TaNbO3Se (space group No. 157) / DFT-r2SCAN (remark: doubtful: it includes the strain energy of another functional's geometry) / mixing enthalpy with respect to P3m1 Ta2O3Se and P3m1 Nb2O3Se: -4.230 meV atom⁻¹